Calculated properties

an intermediate of the gas-phase silylation Cu(dmap)2 + SiH2Cl2 → Cu(SiHCl2)(dmap) + Hdmap, doublet, whose only reacting bonds are the old Cu-O and the new H-O; Hdmap: 1-dimethylamino-2-propanol, dmap: 1-dimethylamino-2-propoxide by ωB97X-D3(BJ) → Cu-N bond length (bond that breaks during the reaction) 2.05 angstrom, Mayer bond index of the Cu-N bond that the reaction cleaves 0.85, H-Si bond length (bond that breaks during the reaction) 2.13 angstrom, Mayer bond index of the H-Si bond that the reaction cleaves 0.38, Cu–Si separation for the bond created by the reaction 3.63 angstrom, Cu-Si Mayer bond order (bond formed by the reaction) 0.03
transition state of the gas-phase ligand exchange Cu(dmap)2 + BCl3 → Cu(dmap)Cl + BCl2OCH(CH2N(CH3)2)(CH3), doublet path; dmap: 1-dimethylamino-2-propoxide by ωB97X-D3(BJ) → breaking Cu–N bond length 2.12 angstrom, Mayer bond order of the breaking Cu–N bond 0.38, breaking B–Cl bond length 2.51 angstrom, Mayer bond order of the breaking B–Cl bond 0.31, Cu-Cl distance (forming bond) 2.27 angstrom, Mayer bond index for the forming Cu-Cl bond 0.72